Simulation summary

We ran GGA-PBEsol on KCsHCl in P4mm, #99 (uniaxial ε_[001] = +2.4%, ε_⊥ = 0) and found that its ⟨d_NN⟩ is 2.888 Å, its minimum first-shell distance around H is 2.656 Å and its longest H–X distance (X = first-shell neighbor) is 2.656 Å.
We ran GGA-PBE on Ni6CoMn in P4/mmm, #123 (sheared by +3% between the [100] and [001] axes) and found that its ⟨d_NN⟩ is 2.461 Å, its minimum first-shell distance around Ni is 2.447 Å and its longest Ni–X distance (X = first-shell neighbor) is 2.586 Å.
When Ge2SnSiO8 in Pm, #6 (under biaxial strain of +1% in the (001) plane, other dimensions fixed) is calculated with GGA-PBEsol, the ⟨d_NN⟩ is 1.882 Å, the minimum first-shell distance around Ge is 1.907 Å and the longest Ge–X distance (X = first-shell neighbor) is 1.932 Å.
When AuNi7 in Fm-3m, #225 (cell parameters taken from CuNi7) is calculated with GGA-PBEsol, the ⟨d_NN⟩ is 2.456 Å and the mean Au-site bond distance (CN = 12) is 2.456 Å.
When In4Te2SeS in P3m1, #156 (under biaxial strain of -1.5% in the (0001) plane, other dimensions fixed) is calculated with PBE+D3(BJ), the ⟨d_NN⟩ is 2.704 Å, the minimum first-shell distance around Te is 2.792 Å and the longest Te–X distance (X = first-shell neighbor) is 2.797 Å.
We ran GGA-PBE on a sheet of PtTaS4 (+1.5% in-plane biaxial strain) and found that its ⟨d_NN⟩ is 2.445 Å, its thickness d from the bottommost to the topmost atom is 2.771 Å, its minimum first-shell distance around S is 2.441 Å and its longest S–X distance (X = first-shell neighbor) is 2.503 Å.
When InSc2YN4 in P4mm, #99 (under biaxial strain of -2.25% in the (001) plane, other dimensions fixed) is calculated with GGA-PBEsol, the ⟨d_NN⟩ is 2.200 Å, the minimum first-shell distance around Y is 2.266 Å and the longest Y–X distance (X = first-shell neighbor) is 2.433 Å.
When Cu3Al5 in Pm (-3.6% biaxial strain in the (001) plane, other dimensions held) is calculated with GGA-PBE, the ⟨d_NN⟩ is 2.565 Å, the minimum first-shell distance around Al is 2.543 Å and the longest Al–X distance (X = first-shell neighbor) is 2.914 Å.
We ran GGA-PBE on TiTaCN in R3m (on the lattice of TiWCN) and found that its ⟨d_NN⟩ is 2.145 Å and its mean Ta-site bond distance (CN = 6) is 2.185 Å.
When GeSiN2O in P2_1, #4 (under biaxial strain of +2.25% in the (100) plane, other dimensions fixed) is calculated with GGA-PBE, the ⟨d_NN⟩ is 1.719 Å, the minimum first-shell distance around Si is 1.645 Å and the longest Si–X distance (X = first-shell neighbor) is 1.761 Å.
We ran GGA-PBEsol on Mo5As4 in I4/m (+1.12% shear strain between [100] and [001]) and found that its ⟨d_NN⟩ is 2.512 Å, its minimum first-shell distance around Mo is 2.480 Å and its longest Mo–X distance (X = first-shell neighbor) is 2.795 Å.
When AlAuH4 in Cmmm, #65 (cell parameters taken from AuGaH4) is calculated with rev-vdW-DF2, the ⟨d_NN⟩ is 1.640 Å and the mean Al-site bond distance (CN = 2) is 1.598 Å.